Computed values

r2SCAN+rVV10 with HSE06 band edges predicts that nitrogen replacing tellurium in rhombohedral TlLuTe2 (R-3m, rhombohedral) (growth conditions giving the lowest defect formation energy) has a formation energy ΔEf with the Fermi level at the center of the bandgap of 0.80 eV.

r²SCAN gives the (110) surface of orthorhombic Ga (Cmce, orthorhombic) (terminated by Ga over Ga) a surface energy σ of 0.73 J/m^2. In experiments on Ga (Cmce), the mean surface energy is 0.767 J/m² (283 to 293 K).

r2SCAN+rVV10 predicts that the (30-1) surface of monoclinic Y2SnSe4 (C2/m, monoclinic) (terminated by 2 Se over Y) has an isotropic part of the surface stress tensor (positive for tension) of 0.3 N/m.

HSE gives a silicon–tungsten defect pair (Si(Hf)–W(Hf)) in monoclinic HfO2 a defect magnetic moment μ in the q = -4 state of 2 μB.

r2SCAN with HSE06 band edges gives Mg on Ho's site in Li6Ho(BO3)3 (P21/c) (in the growth that favours it most) (remark: further charges may be stable) an energy of formation for net charge 0 with the electron chemical potential at the VBM of 1.56 eV and an energy of formation for net charge -1 with the electron chemical potential at the VBM of 3.41 eV.

HSE predicts that zirconium replacing scandium in hexagonal YScO3 (P63cm, hexagonal) has an E(+/0) - E_VBM of 4.17 eV, an E_CBM - E(+/0) of 0.70 eV, an E(0/-) - E_VBM of 4.68 eV and an E_CBM - E(0/-) of 0.19 eV.

r²SCAN predicts that the (11-20) surface of rhombohedral CuCrSe2 (R3m, rhombohedral) (terminated by CuCrSe2 over CuCrSe2) has a Cu surface-atom displacement along the outward normal, referenced to the slab center of -0.67 Å, a Cr surface-atom displacement along the outward normal, referenced to the slab center of -0.34 Å and a Se surface-atom displacement along the outward normal, referenced to the slab center of 0.09 Å.

r²SCAN gives electron self-trapping in monoclinic CuNbO3 (C2/m, monoclinic) a self-trapping energy of 0.23 eV.